Simulation summary

crystal, space group, case, theory, result
K2Ta2WO9, P3m1, -, DFT (r2SCAN), volume 13.1 Å³/atom
cubic IrPtBe2, #225, -, time-dependent r²SCAN, main peak of electron energy loss by TDDFT 26.4 eV
monoclinic TlLuZrF10, #4, -, hybrid DFT (HSE06), computed least direct gap 5.45 eV
hexagonal Ba3NbBi5, #193, -, r²SCAN+rVV10, energy above competing phases 78 meV/atom; states at Fermi level 0.58 per eV per atom
monoclinic rubidium trimolybdate, #15, -, hybrid DFT (HSE06), computed band gap 4.91 eV
Na3Nb2O2(PO4)3, Cc, -, DFT (r2SCAN), formation energy -2.58 eV/atom
monoclinic Sr2BiNbO6, #7, -, "a calculation of effective masses (r²SCAN on HSE06's structure, without spin-orbit coupling)", mean hole mass in r2SCAN 1.14 mₑ; density-of-states mass of the electrons 1.38 mₑ; electron mass in the lightest direction 0.81 mₑ; electron mass in the heaviest direction 2.59 mₑ; electrons' distance to the next band at their edge 0.22 eV; density-of-states mass of the holes 1.94 mₑ
hexagonal SrCuPb, #194, element: Cu, "r²SCAN, with a core hole", mean Cu 2p3/2 binding energy with a core hole 932.60 eV; range of the Cu 2p3/2 binding energies over the sites 0.00 eV